{"compound": "amorphous InGaZnO₄ (a-InGaZnO₄)", "system": "O atom (bonded to 3 In and 1 Zn; 3.62 Å from the defect) at interstitial H (charge +1; as a hydroxyl; nearest metals Ga at 2.3 Å, In at 2.7 Å, In at 2.8 Å, Ga at 2.8 Å and In at 3.0 Å)", "method": "r²SCAN", "remark": "such values missed their lab check; a learned potential made the glass; the sign means little, as η is near 1", "C_Q(¹⁷O) [MHz]": -1.92, "EFG asymmetry parameter η": 0.97}
{"compound": "zincblende GeSi", "system": "silicon-site zinc", "method": "HSE", "shortest Zn–Ge bond length, q = 0 [angstrom]": 2.36, "Zn displacement from the ideal lattice site, charge state 0 [angstrom]": 0.04, "shortest Zn–Ge bond length, q = -1 [angstrom]": 2.37, "Zn displacement from the ideal lattice site, charge state -1 [angstrom]": 0.01, "shortest Zn–Ge bond length, q = -2 [angstrom]": 2.37, "Zn displacement from the ideal lattice site, charge state -2 [angstrom]": 0.03}
{"compound": "the gas-phase dissociation IrClBr2⁻ → IrClBr⁻ + Br", "method": "ωB97M-V//ωB97X-D3(BJ)", "remark": "not checked against measurements; a ground state's spin is unsure", "energy of dissociation at 0 K [eV]": 2.26}
{"compound": "Ruddlesden-Popper Ba3Zr2O7", "system": "(001) film at 0% biaxial strain, space group Cmcm, the ideal Ruddlesden-Popper cell's axes a ≤ b, single domain at 0 K and fixed strain", "method": "GGA-PBEsol", "remark": "not checked against measurements; functionals give different space groups", "lowest principal static dielectric constant": 25.7, "intermediate principal value of the static permittivity tensor": 48.4, "max. principal static k-value": 57.4}
{"compound": "removal of one hydrogen atom from an isolated GeH₃(CF₃) molecule to leave GeH₂(CF₃)", "method": "B2GP-PLYP-D3(BJ)//ωB97X-D3(BJ)", "remark": "not checked against measurements", "0 K bond dissociation energy [eV]": 3.56}
{"compound": "elementary step CN* → C* + N* on NiSi(111) (Ni/Si-terminated)", "method": "harmonic transition-state theory on rev-vdW-DF2", "remark": "this method missed its lab check on barriers", "log10 k_fwd (s⁻¹) at 200 °C": -2.1, "log10 k_fwd (s⁻¹) at 300 °C": 0.2, "log10 k_fwd (s⁻¹) at 400 °C": 1.8}
{"compound": "amorphous In-Ga-Zn oxide (In:Ga:Zn = 3:1:1)", "system": "O atom (bonded to 3 In and 1 Ga; 2.82 Å from the defect) at an O vacancy holding one H (charge +1; as H on metal; the missing O was bonded to 2 In and 1 Ga; nearest metals Ga at 1.6 Å, In at 2.2 Å, In at 2.6 Å, In at 3.2 Å and In at 3.6 Å)", "method": "r²SCAN", "remark": "not checked against measurements; a learned potential made the glass; without the cell's charged background, about 0.2 eV higher per unit of positive charge; with the core hole its sign may differ", "O 1s binding energy shift in the initial-state approximation, relative to the O mean in the pristine film [eV]": -0.05, "initial-state O 1s core-level binding energy shift relative to the same atom in the defect-free structure [eV]": 0.03}
{"compound": "formation of SiH₃(OH) and SiF(OH)₂(OSiH₃) from H₂O and SiF(OH)(OSiH₃)₂ in aqueous solution", "system": "un-ionized molecules at 1 M in pure water, without explicit solvation", "method": "ωB97M-V/C-PCM//B3LYP-D4", "remark": "checked against only a few measurements", "ΔG_rxn at 25 °C [kJ mol⁻¹]": 4.3}
{"compound": "Al(NMe2)3 adsorbed on amorphous HfO2 with 6.7 OH per nm²", "system": "coverage 0.84 per nm², reacted: AlC6H19N3 (with H from the surface, on Hf and O)", "method": "rev-vdW-DF2//r2SCAN+rVV10", "remark": "not checked against measurements; one small patch, and a learned potential made the glass; counts from the monomer, though the vapour can be largely dimers; other products may be lower", "reaction energy for chemisorption from the gas, with reaction at the surface (negative = exothermic) [eV]": -2.68}
{"compound": "WSi₂", "space_group": "#139", "system": "vacancy-mediated sodium diffusion, Si-site substitutional–vacancy pair, vacancy also on the Si site", "method": "r²SCAN", "remark": "not checked against measurements; activation energies built on it missed their lab check", "in-plane migration barrier, (001) plane [eV]": 1.05, "upper bound on the migration barrier for three-dimensional diffusion [eV]": 1.89, "highest transition-state energy among the impurity hops, referenced to the ground-state impurity–vacancy complex [eV]": 0.24}
{"compound": "InAs:Te (F-43m, N_Te = 6.6×10²⁰ cm⁻³, 3.7% of As sites)", "system": "periodic impurity array (q = 0), undoped r2SCAN+rVV10 latt. params., w/o SOC", "method": "TASK on r2SCAN geometries", "remark": "the same calculation in HSE06 missed its lab check; the sampled k-points may miss some valleys", "upward shift of the absorption onset energy (pristine host, same electron density, uniform neutralising background) [eV]": 1.383, "m*_opt (undoped host + jellium, same electron concentration) [m_e]": 0.263, "bare plasma energy of the jellium-doped host at the same electron density [eV]": 1.86}
{"compound": "GaAs", "space_group": "#216", "system": "ordered alloy with zinc at a site fraction x = 1/8 on the gallium sublattice, neutral Ga₇ZnAs₈ supercell, space group F4̄3m, (111)[112̄] shear, all other stress components relaxed", "method": "r²SCAN", "strain energy at 42% shear strain [meV/atom]": 260.7, "strain energy at 45.5% shear strain [meV/atom]": 291.8}
{"compound": "β-Si₃N₄", "space_group": "#176", "system": "silicon-site boron, charge -1, Cs symmetry, local vibrational mode: the highest of 3, mostly of atoms other than the defect's B, in a phonon gap", "method": "r²SCAN", "remark": "its lab check passed, but had no case like this", "mode frequency (harmonic) [cm-1]": 806}
{"compound": "Mo", "space_group": "#229", "system": "vacancy-mediated tungsten diffusion, Mo-site substitutional–vacancy pair, vacancy also on the Mo site", "method": "r²SCAN", "Q_B(W, TS) from Bader charge analysis [e]": -0.01, "m_W at the TS [μ_B]": 0.0, "relaxation volume at the saddle point [Å3]": -5.7, "nearest tungsten-molybdenum distance at the transition state [angstrom]": 2.66}
{"compound": "Cu₂O(100) with a bridging OH density of 5.6 nm⁻², as a model of the native oxide on Cu", "system": "reaction C2H3O2* + H2O → AcOH + OH* at a full inhibitor layer of acetic acid (bound by AcOH + OH* → C2H3O2* + H2O; 5.6 per nm²), surface cell area 1.43 nm²", "method": "r2SCAN+rVV10", "remark": "this method missed its lab check on layers' densities and losses; the reference surface relaxed to a lower form", "reaction energy with the products still adsorbed, referenced to the separated reactants [eV]": -0.56, "overall energy change of reaction from isolated reactants to isolated products [eV]": 0.32, "desorption energy of the gaseous by-product [eV]": 0.88}
{"compound": "m-ZrO₂ (P21/c) with 12.5 cat.% Si clustered on adjacent cation sites", "system": "σ = 0, Zr₂₈Si₄O₆₄ supercell", "method": "r²SCAN", "remark": "not checked against measurements; the monoclinic phase is strongly distorted", "shortest pseudocubic lattice parameter [angstrom]": 5.106, "middle pseudocubic lattice parameter [angstrom]": 5.116, "pseudocubic long-axis length [angstrom]": 5.387}
{"compound": "Zr in place of Ti at the 180° domain wall on (100) in tetragonal PbTiO3", "system": "with a and b clamped to SrTiO3, charge 0, defect at (0.5, 0.5, 0.5) of the non-polar parent's cell, one defect per 65 Å² of wall, wall moving held flat", "method": "LDA on r2SCAN+rVV10 geometries", "remark": "not checked against measurements; may not be converged with the cell's length", "domain-wall step barrier through the defect, easier direction [eV]": 0.264, "ΔE‡ of the domain-wall step through the defect, harder direction [eV]": 0.265, "overall energy barrier for the domain wall to pass the defect, easier direction [eV]": 0.443, "ΔE_barrier for the DW to pass the defect, overall, harder direction [eV]": 0.445, "E_b of the pristine domain wall (same wall area) [eV]": 0.360}
{"compound": "gaseous Hf(OiPr)2", "system": "name: diisopropoxohafnium", "method": "r2SCAN-D4//ωB97X-D3(BJ)", "remark": "not checked against measurements", "vertical ionization energy [eV]": 6.07, "adiabatic ionisation potential (AIP) [eV]": 5.54, "AEA [eV]": 0.47, "negative-ion vertical detachment energy [eV]": 0.81}
{"compound": "Sc₃Ni₂Si₃", "space_group": "#63", "system": "r2SCAN-relaxed structure, a < b < c", "method": "PBEsol + Boltzmann transport with a constant mean free path", "remark": "the same calculation in r2SCAN missed its lab check", "ordinary R_H (B ∥ a, B → 0, 295 K) [×10⁻¹⁰ m³/C]": -2.33, "295 K ordinary Hall coeff. (low field, B along b, − for electrons, + for holes) [×10⁻¹⁰ m³/C]": 5.26, "low-field ordinary Hall coefficient R_H at 295 K for B ∥ c [×10⁻¹⁰ m³/C]": 7.64, "direction-averaged ordinary low-field Hall coefficient R_H at 295 K (negative for electrons) [×10⁻¹⁰ m³/C]": 3.52}
{"compound": "interstitial-type H defect near the boundary of non-crystalline ZrO₂ on non-crystalline SiO₂", "system": "distance to interface 1 = 1.3 Å, in a-SiO₂, CN(O) = 1 at q = +1, CN(Si) = 1 at q = -1", "method": "HSE", "remark": "one site in one model; shallow levels aren't counted; its depth differs with its charge", "equilibrium trap charge state with E_F at E_v of a-ZrO₂ [e]": 1, "thermodynamically stable charge state for E_F at the a-ZrO₂ CBM [e]": -1}
{"compound": "aqueous etching reaction in which HF acts with H₃PO₄ to split the Si–N bond of Si(OH)₃-N(SiH₃)₂ (a model cluster for Si3N4)", "system": "extra explicit H2O: 3, etchant: 1 mol/L, preassociated, mechanism: associative", "method": "ωB97M-V/C-PCM//B3LYP-D4", "remark": "this method missed its lab check", "G(reactant complex) − G(separated reactants) at 25 °C [kJ mol⁻¹]": 27.5, "Gibbs free energy of the first transition state (Si-F bond formation) relative to the separated reactants at 25 °C [kJ mol⁻¹]": 62.8, "G(first intermediate, adduct) − G(separated reactants) at 25 °C [kJ mol⁻¹]": 40.9, "Gibbs energy ΔG at 25 °C of transition state 2 (2 hydrogen transfers) referenced to infinitely separated reactants [kJ mol⁻¹]": 48.3, "relative Gibbs energy of the adduct INT2 (25 °C, separated reactants as zero) [kJ mol⁻¹]": 26.2, "Gibbs free energy of TS3 (H transfer) relative to the separated reactants at 25 °C [kJ mol⁻¹]": 53.3}
{"compound": "amorphous Al2O3 with 7.2 OH per nm²", "system": "reaction MoCl5 → MoCl4* + Cl* at a full inhibitor layer of butylsilane (bound by SiH3(nBu) + H* → SiC4H11* + H2; 2.7 per nm²), 1.11 nm² cell", "method": "r2SCAN+rVV10", "remark": "not checked against measurements; an unconfirmed saddle; one patch of a glass that a learned potential made; the slab has a lower form", "apparent activation energy relative to the separated reactants [eV]": -0.02, "surface reaction barrier starting from the adsorbed state [eV]": 1.03, "change in transition-state energy due to the inhibitor (inhibited − uninhibited, most favorable site on each) [eV]": 1.74}
{"compound": "polar Pca2₁ HfO₂ containing Co on 9.38% of cation sites together with compensating O-site vacancies on 4.69% of O sites", "system": "zero pressure, one Hf₂₉Co₃O₆₁ SQS", "method": "HSE06 on r2SCAN+rVV10 geometries", "remark": "not checked against measurements", "calculated electronic band gap (counting any defect levels) [eV]": 3.76}
{"compound": "one adsorbed S atom on an Co(0001) substrate", "method": "RPBE", "remark": "not checked against measurements", "atomic adsorption energy with respect to the isolated atom (negative means binding) [eV]": -4.729}
{"compound": "amorphous multicomponent oxide with In, Ga and Zn cations in a mole ratio of 5:1:6", "system": "O atom (bonded to 2 In and 2 Zn; 2.63 Å from the defect) at interstitial H (charge -1; as H on metal; nearest metals Zn at 1.9 Å, In at 2.0 Å, In at 2.2 Å, Zn at 3.2 Å and Ga at 3.3 Å)", "method": "LAK on r2SCAN geometries", "remark": "such values missed their lab check; a learned potential made the glass; usually not the lowest form at this charge", "C_Q(¹⁷O) [MHz]": -3.30}
{"compound": "dehydrated a-SiO₂ surface carrying free OH groups (1.4 per nm²) alongside strained, exposed Si atoms", "system": "surface Si atom (bonded to 3 O, and to O of the adsorbate; 0.9 Å below the adsorbate-free surface's top heavy atom) beside reacted H2O (split into OH (on Si) and H (on O)), at a coverage of 0.69/nm²", "method": "PBEsol ΔSCF on r2SCAN+rVV10 geometries", "remark": "its lab check passed, but had no case like this; one small patch, and a learned potential made the glass; the surface is metastable, as it has a lower form; other products may be lower", "E_B(Si 2p3/2) (adsorbate-free surface E_vac = 0, calibrated to one experimental line) [eV]": 108.79, "ΔBE(Si 2p3/2) vs. the substrate peak [eV]": 0.22}
{"compound": "atomic F adsorbed on bare WC(0001), ending in W", "system": "surface coverage 1.14 /nm²", "method": "r2SCAN+rVV10", "surface preparation energy (distortion to the adsorption geometry) [eV]": 0.07, "interaction energy of the deformed adsorbate and surface [eV]": -5.35, "ΔE_c,nl on adsorption (nonlocal dispersion term) [eV]": -0.10, "zero-point vibrational energy difference upon adsorption [eV]": 0.06, "highest harmonic ν̃ of the adsorbate [cm-1]": 403}
{"compound": "[Ir(OH)₄(H₂O)₂](aq)", "system": "octahedral, S = 1/2", "method": "ωB97M-V/SMD//B3LYP-D4 with 12 explicit outer waters", "mean total intrinsic atomic orbital (IAO) charge of the outer-shell waters [e]": -0.03}
{"compound": "extra Zn atom in porous organosilicate dielectric (SiCOH) with 2 CH3 : 3 Si", "system": "q = +2, E_F = E_g/2 above the VBM, average of the lowest-energy sites of all cells", "method": "r2SCAN+rVV10 on r2SCAN geometries", "remark": "not checked against measurements; the glass is a bond-switching model", "formation energy in the Zn-rich limit (bulk Zn reference) [eV]": 3.60, "solution energy (atomic Zn reference) [eV]": 1.92}
{"compound": "single Ru adatom on a pseudomorphic Pt bilayer on Ru(0001)", "method": "r2SCAN+rVV10", "remark": "the added element's arrangement is assumed", "nearest-neighbour distance to Pt at the saddle point for the most facile hop [angstrom]": 2.45, "height above the topmost atom of the clean surface at the saddle point of the lowest-barrier hop [angstrom]": 1.91, "q_Bader at the saddle point of the easiest hop [e]": 0.58, "magnitude of the adatom's Hirshfeld spin moment at the transition state of the lowest-barrier hop [μ_B]": 2.97}
{"compound": "BaOs₂P₂", "space_group": "#139", "system": "r²SCAN geometry", "method": "LAK", "Sharvin conductance per unit area through the (001) plane [×10¹⁵ S/m²]": 0.158, "Sharvin conductance per unit area through the (100) plane [×10¹⁵ S/m²]": 0.372, "Sharvin conductance per unit area through the (110) plane [×10¹⁵ S/m²]": 0.359, "Sharvin conductance per unit area through the (101) plane [×10¹⁵ S/m²]": 0.358, "Sharvin conductance per unit area through the (111) plane [×10¹⁵ S/m²]": 0.352}
{"compound": "polar orthorhombic (Pca21) ZrO2 with Ga on 6.25% of the cation sites and compensating vacancies on 1.56% of the O sites", "system": "(001) film at -2% biaxial strain, one quasi-random Zr30Ga2O63 cell", "method": "GGA-PBEsol", "remark": "not checked against measurements", "a lattice parameter [angstrom]": 5.142, "unit-cell edge b [angstrom]": 4.940, "unit-cell parameter c [angstrom]": 5.134}